{"formula": "As-Se-Ge glass (40 at.% Se and 10 at.% Ge, balance As)", "xc": "r2SCAN", "remark": "a learned potential made the glass", "zero-frequency dielectric constant": 11.8}
{"formula": "Ge₀.₃₇S₀.₃As₀.₂₈Te₀.₀₅ glass", "xc": "r2SCAN", "remark": "a learned potential made the glass", "zero-frequency dielectric constant": 16.6}
{"formula": "Zr₀.₄₇Hf₀.₃Ti₀.₂₃O₂ glass", "xc": "r2SCAN", "remark": "a learned potential made the glass", "zero-frequency dielectric constant": 23.0}
{"formula": "In₀.₇₃Si₀.₂₇O₁.₆₄ glass", "xc": "r2SCAN", "remark": "a learned potential made the glass", "zero-frequency dielectric constant": 12.8}
{"formula": "Sn₀.₄₄Al₀.₃₄In₀.₂₂O₁.₇₂ glass", "xc": "r2SCAN", "remark": "a learned potential made the glass", "zero-frequency dielectric constant": 13.0}
{"formula": "Ta₀.₉₃Ti₀.₀₇O₂.₄₆ glass", "xc": "r2SCAN", "remark": "a learned potential made the glass", "zero-frequency dielectric constant": 19.7}
{"formula": "Se₀.₆₈Te₀.₂₂Sb₀.₁ glass", "xc": "r2SCAN", "remark": "a learned potential made the glass", "zero-frequency dielectric constant": 19.3}
{"formula": "amorphous Al49La29Hf13Si9 oxynitride with 7% N", "xc": "r2SCAN", "remark": "a learned potential made the glass", "zero-frequency dielectric constant": 14.4}
{"formula": "As₀.₃₆Sb₀.₂₈S₀.₁₉Se₀.₁₇ glass", "xc": "r2SCAN", "remark": "a learned potential made the glass", "zero-frequency dielectric constant": 22.3}
{"formula": "amorphous Nb56Ta29La15 oxide", "xc": "r2SCAN", "remark": "a learned potential made the glass", "zero-frequency dielectric constant": 20.3}
{"formula": "Al₀.₆₄Si₀.₃₆O₁.₆₈ glass", "xc": "r2SCAN", "remark": "a learned potential made the glass", "zero-frequency dielectric constant": 6.74}
{"formula": "silicon zirconium oxynitride glass (Zr/(Si+Zr) = 0.25, N/(N+O) = 0.62)", "xc": "r2SCAN", "remark": "a learned potential made the glass", "zero-frequency dielectric constant": 10.8}
{"formula": "Ti₀.₆₃Ta₀.₂₄La₀.₁₃O₂.₀₆ glass", "xc": "r2SCAN", "remark": "a learned potential made the glass", "zero-frequency dielectric constant": 29.8}
{"formula": "Ta₀.₆₂Zr₀.₃₈O₂.₃₁ glass", "xc": "r2SCAN", "remark": "a learned potential made the glass", "zero-frequency dielectric constant": 20.9}
{"formula": "Y₀.₅₂Sr₀.₂₅Hf₀.₂₃O₁.₄₉ glass", "xc": "r2SCAN", "remark": "a learned potential made the glass", "zero-frequency dielectric constant": 18.6}
{"formula": "In₀.₅₆Sn₀.₂₄Zn₀.₁₂Al₀.₀₈O₁.₅₆ glass", "xc": "r2SCAN", "remark": "a learned potential made the glass", "zero-frequency dielectric constant": 15.2}
{"formula": "Sb₀.₄S₀.₃₇Se₀.₂₃ glass", "xc": "r2SCAN", "remark": "a learned potential made the glass", "zero-frequency dielectric constant": 24.2}
{"formula": "Ta₀.₇₅Zr₀.₁₉Nb₀.₀₆O₂.₄ glass", "xc": "r2SCAN", "remark": "a learned potential made the glass", "zero-frequency dielectric constant": 19.2}
{"formula": "silicon strontium oxynitride glass (Sr/(Si+Sr) = 0.3, N/(N+O) = 0.67)", "xc": "r2SCAN", "remark": "a learned potential made the glass", "zero-frequency dielectric constant": 10.7}
{"formula": "Ge₀.₃S₀.₂₇Se₀.₂₇Si₀.₁₆ glass", "xc": "r2SCAN", "remark": "a learned potential made the glass", "zero-frequency dielectric constant": 12.4}
{"formula": "Si₀.₆₂Ti₀.₂₂Ca₀.₁₆O₁.₈₄ glass", "xc": "r2SCAN", "remark": "a learned potential made the glass", "zero-frequency dielectric constant": 8.22}
{"formula": "Al₀.₅₂Hf₀.₃₃Zr₀.₁₅O₁.₇₄ glass", "xc": "r2SCAN", "remark": "a learned potential made the glass", "zero-frequency dielectric constant": 14.6}
{"formula": "amorphous Hf65Ti18La17 oxide", "xc": "r2SCAN", "remark": "a learned potential made the glass", "zero-frequency dielectric constant": 20.0}
{"formula": "aluminum hafnium oxynitride glass (Hf/(Al+Hf) = 0.43, N/(N+O) = 0.2)", "xc": "r2SCAN", "remark": "a learned potential made the glass", "zero-frequency dielectric constant": 15.5}